DFT results

1. one Pt atom on a perfect GaSe monolayer without a substrate: r²SCAN+rVV10 (remark: not checked against measurements) E_b for penetration through the sheet, from the most stable site 2.11 eV
2. single Al atom on Se-deficient freestanding monolayer GaSe, one Se atom removed from the top surface: r²SCAN+rVV10 (remark: not checked against measurements; may not be converged; a lower state that displaces an atom of the sheet isn't counted) E_b for penetration through the sheet, from the most stable site 2.47 eV
3. single Fe atom on free-standing graphene with an O-doped divacancy (4 rim C atoms replaced by O): RPBE on r²SCAN+rVV10 geometries (remark: not checked against measurements; a lower path may be missing; assumes that the spin changes freely; a lower state that displaces an atom of the sheet isn't counted) E_b for penetration through the sheet, from the most stable site 1.04 eV
4. one Sr atom on a perfect GaS monolayer without a substrate: HSE06+rVV10 on r²SCAN+rVV10 geometries (remark: not checked against measurements) E_b for penetration through the sheet, from the most stable site 3.18 eV
5. one Nb atom on a perfect GaS monolayer without a substrate: rev-vdW-DF2 on r²SCAN+rVV10 geometries (remark: not checked against measurements; the top is a crossing of two electronic states; the highest hop lies on one face, not in the crossing; a lower state that displaces an atom of the sheet isn't counted) E_b for penetration through the sheet, from the most stable site 2.16 eV
6. one Nb atom on free-standing graphene with a divacancy whose 4 rim atoms are replaced by O: RPBE on r²SCAN+rVV10 geometries (remark: not checked against measurements; leaving the opening costs more; a lower state that displaces an atom of the sheet isn't counted) E_b for penetration through the sheet, from the most stable site 1.22 eV
7. one Fe atom on a perfect, vacancy-free 1T-PtS2 ML sheet (freestanding): rev-vdW-DF2 on r²SCAN+rVV10 geometries (remark: not checked against measurements; assumes that the spin changes freely) E_b for penetration through the sheet, from the most stable site 1.78 eV
8. lone molybdenum atom on a free-standing one-layer 1H-NbS2 membrane with one missing S atom in the top face: r²SCAN+rVV10 on rev-vdW-DF2 geometries (remark: not checked against measurements; noisy, as this method makes the sheet falsely magnetic) E_b for penetration through the sheet, from the most stable site 2.10 eV
9. single W atom on Se-deficient freestanding monolayer GaSe, one Se atom removed from the top surface: RPBE on r²SCAN+rVV10 geometries (remark: not checked against measurements; assumes that the spin changes freely; leaving the opening costs more) E_b for penetration through the sheet, from the most stable site 4.91 eV
10. one gallium atom on an unsupported 1T-phase SnS2 monolayer with one sulfur vacancy on the upper side: RPBE on r²SCAN+rVV10 geometries (remark: not checked against measurements) E_b for penetration through the sheet, from the most stable site 2.14 eV
11. one Hf atom on a perfect, vacancy-free 1T-TiS2 ML sheet (freestanding): r²SCAN+rVV10 (remark: not checked against measurements; a lower state that displaces an atom of the sheet isn't counted) E_b for penetration through the sheet, from the most stable site 1.65 eV
12. one iridium atom on free-standing monolayer 1H-MoTe2 with oxygen in place of one tellurium of the upper face: HSE06+rVV10 on r²SCAN+rVV10 geometries (remark: not checked against measurements; may not be converged) E_b for penetration through the sheet, from the most stable site 1.91 eV
13. Y adatom on a free-standing 1H-MoTe2 monolayer with a V_Te2 column vacancy (top and bottom Te of the same column missing): HSE06+rVV10 on r²SCAN+rVV10 geometries (remark: not checked against measurements; leaving the opening costs more) E_b for penetration through the sheet, from the most stable site 1.36 eV
14. one Mg atom on free-standing pristine monolayer InSe: RPBE on r²SCAN+rVV10 geometries (remark: not checked against measurements; may not be converged) E_b for penetration through the sheet, from the most stable site 1.32 eV
15. one Mn atom on a perfect, vacancy-free 1T-PtSe2 ML sheet (freestanding): HSE06+rVV10 on r²SCAN+rVV10 geometries (remark: not checked against measurements; may not be converged; assumes that the spin changes freely) E_b for penetration through the sheet, from the most stable site 1.77 eV
16. one Ga atom on free-standing pristine monolayer 1T-PtSe2: HSE06+rVV10 on r²SCAN+rVV10 geometries (remark: not checked against measurements) E_b for penetration through the sheet, from the most stable site 2.40 eV
17. one Au atom on a perfect GaSe monolayer without a substrate: HSE06+rVV10 on r²SCAN+rVV10 geometries (remark: not checked against measurements; may not be converged) E_b for penetration through the sheet, from the most stable site 1.49 eV
18. one Sn atom on free-standing pristine monolayer 1T-PtS2: rev-vdW-DF2 on r²SCAN+rVV10 geometries (remark: not checked against measurements) E_b for penetration through the sheet, from the most stable site 2.86 eV
19. lone molybdenum (Mo) atom on free-standing pristine monolayer 1H-MoS2, lattice stretched 2% in both in-plane directions: HSE06+rVV10 on r²SCAN+rVV10 geometries (remark: not checked against measurements; assumes that the spin changes freely) E_b for penetration through the sheet, from the most stable site 1.80 eV
20. Pd adatom on free-standing 1L 1H-TaS2 with one V_Ta point defect: rev-vdW-DF2 (remark: not checked against measurements; leaving the opening costs more) E_b for penetration through the sheet, from the most stable site 2.38 eV
21. one Re atom on free-standing monolayer 1H-MoS2 with O in place of one S of the upper face: HSE06+rVV10 on r²SCAN+rVV10 geometries (remark: not checked against measurements) E_b for penetration through the sheet, from the most stable site 2.75 eV
22. isolated W atom on substrate-free 1H-MoSe2 single layer with two side-by-side through-thickness Se divacancies: rev-vdW-DF2 on r²SCAN+rVV10 geometries (remark: not checked against measurements; leaving the opening costs more; a lower state that displaces an atom of the sheet isn't counted) E_b for penetration through the sheet, from the most stable site 1.01 eV
23. single Ta atom on freestanding 1T-PtS2 monolayer with two S vacancies at nearest sites on opposite faces: HSE06+rVV10 on r²SCAN+rVV10 geometries (remark: not checked against measurements; may not be converged; the empty opening is metastable; a lower state that displaces an atom of the sheet isn't counted) E_b for penetration through the sheet, from the most stable site 1.73 eV
24. one Mo atom on free-standing monolayer 1T-PtSe2 with one Pt vacancy: RPBE on r²SCAN+rVV10 geometries (remark: not checked against measurements; a much deeper state that heals the lattice may be missing; leaving the opening costs more; a lower state that displaces an atom of the sheet isn't counted) E_b for penetration through the sheet, from the most stable site 3.01 eV
25. Ir adatom on free-standing 1L 1H-TaS2 with one V_Ta point defect: rev-vdW-DF2 (remark: not checked against measurements; leaving the opening costs more) E_b for penetration through the sheet, from the most stable site 4.44 eV
26. lone ruthenium atom on a free-standing one-layer 1H-NbS2 membrane with one missing S atom in the top face: rev-vdW-DF2 (remark: not checked against measurements) E_b for penetration through the sheet, from the most stable site 1.86 eV
27. Au adatom on free-standing 1L 1H-TaS2 with one V_Ta point defect: rev-vdW-DF2 (remark: not checked against measurements; leaving the opening costs more) E_b for penetration through the sheet, from the most stable site 1.45 eV
28. one Ta atom on free-standing monolayer 1H-NbS2 with two S vacancies, one in each face and as close as they can be: rev-vdW-DF2 (remark: not checked against measurements) E_b for penetration through the sheet, from the most stable site 1.66 eV
29. one Sn atom on a freestanding ML h-BN membrane with a tetra-vacancy (B site and its three nearest-neighbour sites empty): rev-vdW-DF2 on r²SCAN+rVV10 geometries (remark: not checked against measurements; assumes that the spin changes freely) E_b for penetration through the sheet, from the most stable site 1.74 eV
30. one Si atom on free-standing graphene with a divacancy: rev-vdW-DF2 on r²SCAN+rVV10 geometries (remark: r2SCAN+rVV10 missed the one such barrier measured; only between two bound sites, not for getting free; partly strain, at r2SCAN+rVV10's lattice constant) barrier to pass through the sheet from its deepest site 5.01 eV
31. Bi adatom on free-standing 1L 1H-WSe2 with one V_W point defect: r²SCAN+rVV10 (remark: not checked against measurements; assumes that the spin changes freely; leaving the opening costs more) E_b for penetration through the sheet, from the most stable site 2.42 eV
32. one Ir atom on free-standing pristine monolayer 1H-MoS2, at 6% biaxial tension: RPBE on r²SCAN+rVV10 geometries (remark: not checked against measurements) E_b for penetration through the sheet, from the most stable site 1.38 eV